DFT results

Formula; Space group; Case; Method; Result
rhombohedral B6O (hexaboron monoxide); R-3m, no. 166; uniaxial ε_[1-100] = +1.6%, ε⊥ = 0; DFT-PBEsol; "mean nearest-neighbour distance 1.584 Å; distance from oxygen to the closest atom in its first coordination shell 1.496 Å; d_max from O to its first coordination shell 1.505 Å"
monoclinic ordered Zr0.25Ti0.75N; C2/m, no. 12; +3% biaxial (010) strain at constant perpendicular cell length; DFT-PBE; "mean nearest-neighbour distance 2.148 Å; distance from titanium to the closest atom in its first coordination shell 2.111 Å; d_max from Ti to its first coordination shell 2.357 Å"
CrFeNi2; Pmmm; +1.6% biaxial strain in the (001) plane, other dimensions held; DFT-PBE; "mean nearest-neighbour distance 2.479 Å; distance from nickel to the closest atom in its first coordination shell 2.475 Å; d_max from Ni to its first coordination shell 2.568 Å"
hexagonal CdS (cadmium monosulfide); P6_3mc, no. 186; using the CdSe cell parameters; DFT-PBE; "mean nearest-neighbour distance 2.680 Å; mean distance d_avg of the 4 nearest atoms from the S site 2.684 Å"